MgCoO2 in P3m1 by rigid-ion Morse (force field) (remark: not the ground state; without LO-TO splitting) => maximum zone-center phonon frequency (no LO-TO splitting) 679 cm^-1
TlAsS2 in R-3m, No. 166 by r²SCAN (remark: without LO-TO splitting) => maximum zone-center phonon frequency (no LO-TO splitting) 265 cm^-1
CrTeMo2O12 in I4mm, No. 107 by PET-OMAD-S (machine-learned potential) (remark: without LO-TO splitting) => maximum zone-center phonon frequency (no LO-TO splitting) 1016 cm^-1
ordered ZnSe0.5S0.5 in P3m1, No. 156, +1% uniaxial deformation along [11-20] by GGA-PBEsol (remark: without LO-TO splitting) => maximum zone-center phonon frequency (no LO-TO splitting) 329 cm^-1